Calculated properties

With DFT (r2SCAN), we obtain for Rb2UHfO6 in Fm-3m a highest O NQR frequency of 0.457 MHz.
With DFT (r2SCAN), we obtain for Ti2NiPt2CuZn2 in P-4m2 a highest Zn NQR frequency of 0.282 MHz.
With r2SCAN+rVV10, we obtain for cubic GdLiFr$_{2}$I$_{6}$ in #225 a highest I NQR frequency of 74.7 MHz.
Calculations on cubic IrAgBa$_{2}$O$_{6}$ in #225 with DFT (r2SCAN) yield a highest O NQR frequency of 2.02 MHz.
With r2SCAN+rVV10, we obtain for Ba2HfZrS6 in Fm-3m a highest S NQR frequency of 0.672 MHz.
Calculations on cubic RhFeSr$_{2}$O$_{6}$ in #225 with r2SCAN+U yield a highest O NQR frequency of 1.75 MHz.
Calculations on cubic MoMgRa$_{2}$O$_{6}$ in #225 with DFT (r2SCAN) yield a highest O NQR frequency of 0.379 MHz.
Calculations on Rh4InBi12 in Im-3 with r2SCAN+rVV10 yield a highest Bi NQR frequency of 59.1 MHz.
With r2SCAN+U, we obtain for CaCu3Ni4O12 in Im-3 a highest O NQR frequency of 2.86 MHz.
Calculations on cubic MoLiFr$_{2}$I$_{6}$ in #225 with r2SCAN+U+rVV10 yield a highest Mo NQR frequency of 0.0027 MHz, an iodine electric field gradient (V$_{zz}$) of 41.5 ×10²¹ V/m², an EFG asymmetry parameter η at the I site of 0.00, a magnitude of the I quadrupole coupling constant of 690 MHz and a highest I NQR frequency of 207 MHz.
Calculations on spinel MnFe2O4 in Fd-3m with r2SCAN+U yield a highest O NQR frequency of 0.154 MHz.
Calculations on LiAgGeF6 in P-31c with DFT (r2SCAN) yield a highest Ge NQR frequency of 0.548 MHz, a fluorine electric field gradient (V$_{zz}$) of 13.3 ×10²¹ V/m² and an EFG asymmetry parameter η at the F site of 0.24.
With DFT (r2SCAN), we obtain for double perovskite BiYBa$_{2}$O$_{6}$ in #225 a highest O NQR frequency of 1.38 MHz.
With DFT (r2SCAN), we obtain for cubic TlTe$_{2}$O$_{6}$ in #227 a highest O NQR frequency of 2.77 MHz.
With DFT (r2SCAN), we obtain for cubic Pd$_{4}$Ag$_{3}$YO$_{12}$ in #204 a highest O NQR frequency of 2.47 MHz.
Calculations on tetragonal ferric arsenate (FeAsO$_{4}$) in #82 with r2SCAN+U yield a highest O NQR frequency of 2.36 MHz.